{"compound": "Y₂Ru₃Ir intermetallic", "space_group": "R3̄m, #166", "system": "(0001) surface", "method": "DFT (r2SCAN)", "surface energy [J/m2]": 2.0}
{"compound": "(110) MnTi₂O₄ spinel surface", "method": "DFT (r2SCAN)", "surface energy [J/m2]": 1.4}
{"compound": "LaBi3S8", "space_group": "Cm", "system": "(001) surface", "method": "r²SCAN+rVV10", "remark": "may be polar", "surface energy [J/m2]": 0.4}
{"compound": "Pb2TiOF6", "space_group": "C2/m", "system": "(110) surface", "method": "DFT (r2SCAN)", "remark": "perhaps lowered by a distortion", "surface energy [J/m2]": 0.3}
{"compound": "copper aluminum antimonide (Cu₂₄Al₇Sb)", "space_group": "Amm2, #38", "system": "(100) surface", "method": "DFT (r2SCAN)", "surface energy [J/m2]": 1.5}
{"compound": "ThCu₄Zn intermetallic", "space_group": "F4̄3m, #216", "system": "(111) surface", "method": "DFT (r2SCAN)", "surface energy [J/m2]": 1.6}
{"compound": "(0001) CuGe₁₀MoTe₈Se₄ surface", "space_group": "P3m1, #156", "method": "r²SCAN+rVV10", "remark": "may be polar", "surface energy [J/m2]": 0.5}
{"compound": "(001) scheelite-type RbReO₄ surface", "method": "r²SCAN+rVV10", "surface energy [J/m2]": 0.3}
{"compound": "cesium tin chloride (CsSnCl₃)", "space_group": "Pnma, #62", "system": "(010) surface", "method": "r²SCAN+rVV10", "surface energy [J/m2]": 0.2}
{"compound": "copper gold silicide (Cu₁₁Au₇Si₂)", "space_group": "P1, #1", "system": "(011) surface", "method": "DFT (r2SCAN)", "surface energy [J/m2]": 1.2}
{"compound": "lithium copper zinc phosphide (Li₂₄CuZn₇P₄)", "space_group": "P3m1, #156", "system": "(101̄0) surface", "method": "DFT (r2SCAN)", "surface energy [J/m2]": 0.7}
{"compound": "strontium silver oxide (SrAg₂O₄)", "space_group": "P4₂/mmc, #131", "system": "(100) surface", "method": "DFT (r2SCAN)", "surface energy [J/m2]": 0.6}
{"compound": "palladium arsenide (Pd₉As₈)", "space_group": "Fm3̄m, #225", "system": "(111) surface", "method": "r²SCAN+rVV10", "surface energy [J/m2]": 1.0}
{"compound": "(101̄2) Ga₂GeTe₂ surface", "space_group": "P3̄m1, #164", "method": "r²SCAN+rVV10", "surface energy [J/m2]": 0.7}
{"compound": "(123̄2) rhombohedral SmAlO₃ surface", "method": "DFT (r2SCAN)", "surface energy [J/m2]": 1.7}
{"compound": "Ni2CuZn2Ga", "space_group": "P4/mmm", "system": "(110) surface, no spin", "method": "DFT (r2SCAN)", "surface energy [J/m2]": 1.4}